AlFeMnCr (R3m, No. 160) / DFT-r2SCAN / mean atomic volume: 12.9 Å³/atom
CuPt₂Mn (I4/mmm, No. 139) / DFT-r2SCAN / net magnetization: 0.00 μ_B/atom
C₁₇H₁₅NO₅ (P1̄, No. 2) / DFT-HSE06 / theoretical minimum direct band gap: 3.44 eV / theoretical band gap in the presence of spin-orbit coupling: 3.44 eV
CuHoSi (P6₃/mmc, No. 194) / DFT-r2SCAN (remark: metallic, and in good metals electrons carry most of the heat) / Pugh's ductility index (B/G): 1.63 / longitudinal sound velocity: 4.92 km/s / transverse acoustic velocity: 2.86 km/s / mean sound speed: 3.17 km/s / Debye temperature θ_D: 359 K / minimum lattice thermal conductivity: 0.86 W/(m·K)
IrRh₆Ni (P4/mmm, No. 123) / DFT-r2SCAN / principal EFG component V_zz at the Ni site: -1.59 ×10²¹ V/m² / asymmetry parameter η of the Ni EFG tensor: 0.00 / abs(C_Q) for Ni: 6.24 MHz / highest zero-field quadrupole resonance frequency of the Ni nuclei: 3.12 MHz
Cr3Rh (Pm-3n) / DFT-r2SCAN / elastic constant C11: 269 GPa / elastic constant C12: 45.1 GPa / elastic constant C44: 66.5 GPa
Sc₂CF₂ (R3̄m, No. 166) / r2SCAN+rVV10 / energy spacing of the two uppermost valence bands: 0.00 eV
CsTe₄Se₂ (P1, No. 1) / r2SCAN+rVV10 / first-neighbor distance r(Te–Se): 2.51 Å / NN Te–Te separation: 2.77 Å / first-neighbor distance r(Cs–Se): 3.44 Å
Al₄RhLaGe₂ (P4/mmm, No. 123) / DFT-r2SCAN / principal EFG component V_zz at the Al site: 3.37 ×10²¹ V/m² / asymmetry parameter η of the Al EFG tensor: 0.93 / abs(C_Q) for Al: 12.0 MHz / highest zero-field quadrupole resonance frequency of the Al nuclei: 3.20 MHz / principal EFG component V_zz at the Ge site: 5.01 ×10²¹ V/m² / asymmetry parameter η of the Ge EFG tensor: 0.00
BaB4O7 (Pnma) / r2SCAN shifted to the HSE06 gap / direct absorption onset at α = 1 μm⁻¹: 8.86 eV / theoretical absorption threshold measured from the band-gap energy: 0.47 eV / direct absorption onset at α = 10 μm⁻¹: 9.56 eV / α_dir(589 nm): 0.00 per μm / ideal solar cell efficiency for a 0.5 μm thick absorber with direct absorption only: 0.0 %
Ba₄Sb₄Se₁₁ (Pnnm, No. 58) / r2SCAN+rVV10 / mean atomic volume: 30.3 Å³/atom
SnMgGeCl₆ (P4₂nm, No. 102) / r2SCAN+rVV10 / mean atoms-in-molecules (AIM) basin volume for Mg: 5.6 Å^3 / mean atoms-in-molecules (AIM) basin volume for Sn: 21.9 Å^3 / mean atoms-in-molecules (AIM) basin volume for Ge: 16.6 Å^3 / mean atoms-in-molecules (AIM) basin volume for Cl: 31.8 Å^3